Computed values

crystal; space group; case; method; remark; result; observed
rhombohedral BiFeO3; R3c; -3% biaxial strain in the (0001) plane; hybrid DFT (HSE06); -; "lattice constant a 5.410 Å; cell parameter along the c axis 14.23 Å; volumetric mass density 8.640 g/cc; mean NN distance 1.992 Å; longest O bond length in the first coordination shell 2.456 Å; strain component in the direction normal to (0001) 1.801 %"; "unstrained BiFeO3 (R3c): density = 8.39 g/cm³ (polycrystal, X-ray); unstrained BiFeO3 (rhombohedrally distorted perovskite, R3c): a = 5.578, c = 13.868 Å (hexagonal setting)"
ordered BaS₀.₂₅Se₀.₇₅; Pmmm; -; DFT (r2SCAN); -; "lattice constant a 4.659 Å; lattice parameter b 6.597 Å; cell parameter along the c axis 9.325 Å; volumetric mass density 4.741 g/cc; mean NN distance 3.275 Å"; -
FeGa2Si; P63/mmc; -2.4% biaxial strain in the (0001) plane; DFT (r2SCAN); -; "lattice constant a 3.879 Å; cell parameter along the c axis 7.979 Å; volumetric mass density 7.136 g/cc; mean NN distance 2.406 Å; min. Fe–1NN distance 2.239 Å; longest Fe bond length in the first coordination shell 2.628 Å"; -
SiF₄; I-43m; -; HSE06+D3; doubtful: two programs disagree under rev-vdW-DF2; lattice constant a 5.426 Å; a = 5.41 Å (128 K)